Computed values

Q: What does HSE06 on r2SCAN geometries give for an H atom (neighbours In at 1.81 Å (which has 4 O), In at 2.08 Å (5 O), In at 2.21 Å (3 O); nearest O at 2.47 and 2.63 Å) at an O vacancy holding one H (charge -1; as H on metal; the missing O was bonded to 3 In; nearest metals In at 1.9 Å, In at 2.2 Å, In at 2.4 Å, In at 2.5 Å and Ga at 3.6 Å) in amorphous mixed oxide of indium, gallium and zinc in the atomic proportions 5:1:6 (remark: such values missed their lab check, which had only other elements; a learned potential made the glass; it may ionize in a larger cell; metals trap two of the electrons, and in HSE06 such forms are almost never as stable as charge +1; includes a lasting rearrangement of the glass)?
A: The quadrupole coupling C_Q of ²H is 0.054 MHz and the field-gradient asymmetry η is 0.49.

Task: estimate the r2SCAN+rVV10 result for polar orthorhombic (Pca21) Hf0.5Zr0.5O2 with Cr on 12.5% of the cation sites and compensating vacancies on 3.12% of the O sites (stress-free, one quasi-random Hf14Zr14Cr4O62 cell, single domain, axis 1 the long one and 3 along the polarization as counted from fluorite).
Answer: clamped-ion piezoelectric constant e33 0.59 C/m², internal-strain part of the piezoelectric constant e33 -2.73 C/m² and clamped-ion elastic constant C33 432 GPa

Task: estimate the PBEsol (partly with r2SCAN force constants) + T-matrix and Boltzmann transport result for lithium in an interstitial position (Li<sub>i</sub>) in gallium nitride GaN (charge state +1, free-carrier scattering neglected, defect concentration 1 × 10²⁰ cm⁻³) (remark: the same calculation in r2SCAN missed its lab check on dopants that give free carriers; the defect's scattering is probably a little low).
Answer: lattice thermal conductivity at 300 K (perpendicular to c) 153 W/(m K) and lattice thermal conductivity at 300 K (along c) 150 W/(m K)

Q: What does r2SCAN meta-GGA give for an O atom (bonded to 4 In at 2.14 to 2.28 Å) in amorphous mixed oxide of indium, gallium and zinc in the atomic proportions 10:1:1 (defect-free, melt-quenched sample 3) (remark: such values missed their lab check; a learned potential made the glass)?
A: The quadrupole coupling C_Q of ¹⁷O is 1.32 MHz and the field-gradient asymmetry η is 0.42.

Q: What does rev-vdW-DF2//r2SCAN+rVV10 give for NH<sub>3</sub> on the clean rutile GeO<sub>2</sub>(110) surface (adsorbed as the whole molecule, 0.93 per square nanometre) (remark: depends on the slab's thickness)?
A: The adsorption energy (negative if bound) is -1.73 eV.

Task: estimate the transition-state theory on r2SCAN+rVV10 result for C6H6 adsorbed on bare (100) face of TiN (1.16 nm² supercell, gas pressure 10 Pa) (remark: not checked against measurements).
Answer: log10 of the equilibrium fractional coverage by the intact molecule, ignoring reactions (250 °C) -4.2

Q: What does r2SCAN on r2SCAN+rVV10 geometries give for an O atom (in O2; bonded to O, and to 2 Ir of the surface) of reacted O3 (split into O2 (on Ir) and O (on Ir)) on Ir(111) surface with a 1/4 ML (2×2) oxygen overlayer in fcc hollow sites (adsorption density 0.98 nm⁻²) (remark: other products may be lower)?
A: The Bader charge of O (ground state) is -0.38 e, the Bader charge of O (with the core hole, counting its charge) is -0.33 e and the adsorbate's gain of Bader electrons with the core hole (which overstates the charge transfer) is 0.87.

Task: estimate the r2SCAN on r2SCAN+rVV10 geometries result for the reaction Zr-O + H2 → Zr-H + H-O of one molecule with one Zr-O bond in amorphous phase of ZrO<sub>2</sub> (single site chosen for a low-energy product: bond length 2.16 Å, Zr under attack bound to 6 O, departing O bound to 3 Zr with angles of 101° and 102° to that bond) (remark: barely checked against measurements; a learned potential made the glass; other bonds change too; probably about 0.2 eV too low, to judge by coupled cluster on molecules; the search is unsure in glasses with a metal; the attacked bond doesn't fully break).
Answer: activation barrier (from the molecule's lowest state beside the bond) 0.11 eV

Task: estimate the RPBE//rev-vdW-DF2 result for C/Rh(211) adlayer system with atomic C (periodic surface cell of 1.07 square nanometres) (remark: the surface itself rearranges; at best metastable in rev-vdW-DF2).
Answer: mean formation energy per adsorbate (15.9 per nm², against CH4(g) and H2(g)) 2.36 eV

Q: What does CCSD(T)//PBE0-D3(BJ) give for the gas-phase reaction WCl5(NH2) → WCl4(NH2) + Cl?
A: The bond dissociation enthalpy at 298 K is 183.4 kJ/mol.

Q: What does transition-state theory on optB88-vdW//r2SCAN+rVV10 give for the reaction N-H* + Ru(EtCp)2 → N-Ru(EtCp)* + EtCpH (Ru(EtCp)2 = bis(ethylcyclopentadienyl)ruthenium) at a full inhibitor layer of HCOOH (bound by HCOOH + NH2* → CHO2* + NH3; 4.3 per nm²), less one molecule per cell, on amorphous Si<sub>3</sub>N<sub>4</sub> with surface densities of 4.3 NH<sub>2</sub> and 4.3 NH per nm² (1.16 nm² supercell, gas pressure 10 Pa) (remark: not checked against measurements; an unconfirmed saddle; its edge-sharing tetrahedra may be unusually reactive; one patch of a glass that a learned potential made; the slab has a lower form; with estimated vibrations)?
A: The log10 of the reverse rate constant in s⁻¹ (250 °C) is 3.9 and the log10 of the reaction probability per collision (250 °C) is -20.8.

Q: What does r2SCAN meta-GGA give for a Ge dangling bond (backed by two Ge and one Si) near the interface of SiO2 on relaxed Si0.25Ge0.75(001) (0.5 Å into the Si0.25Ge0.75 from interface 2) (remark: one site in one model; the same calculation in HSE06 failed its lab check on Si and SiC)?
A: The effective correlation energy U (charge 0) is 0.52 eV.

Q: What does r2SCAN meta-GGA give for polar orthorhombic (Pca21) Hf<sub>0.5</sub>Zr<sub>0.5</sub>O<sub>2</sub> with Er on 6.25% of the cation sites and compensating vacancies on 1.56% of the O sites (single-domain (001) epitaxial film at -2% in-plane biaxial strain, single Hf<sub>15</sub>Zr<sub>15</sub>Er<sub>2</sub>O<sub>63</sub> SQS, 1 ∥ long axis, 3 ∥ polarization defined relative to the fluorite phase) (remark: not checked against measurements)?
A: The piezoelectric constant d33,f of a clamped film (along its normal) is -1.62 pm/V.

Task: estimate the r2SCAN ΔSCF on r2SCAN+rVV10 geometries result for a C atom (in a molecule with no bond to the surface; bonded to H and 2 C) of intact adsorbed hexafluoroacetylacetone (enol) on amorphous SiO<sub>2</sub> with 4.1 Si-CH<sub>3</sub> groups/nm² (adsorption density 0.69 nm⁻²) (remark: its lab check passed, but had no case like this; one small patch, and a learned potential made the glass; at best metastable, as a reacted form is lower).
Answer: core-level C 1s binding energy (from the vacuum level of the adsorbate-free surface, calibrated to one measured line) 290.50 eV

Task: estimate the r2SCAN meta-GGA result for argon in an interstitial position (Ar<sub>i</sub>) in rhombohedral BaTiO<sub>3</sub> (space group R3m, No. 160).
Answer: distance from the Ar atom to its nearest neighbour, Ti (charge +4) 2.35 Å

Task: estimate the HSE06 on r2SCAN geometries result for SnO2 (P42/mnm) with H on 1.56% of the O sites (8.6×10²⁰ cm⁻³) (periodic array of neutral dopants, at the undoped r2SCAN lattice, no spin-orbit coupling) (remark: not checked against measurements; the Fermi level is uncertain).
Answer: Fermi level above the conduction band edge 0.973 eV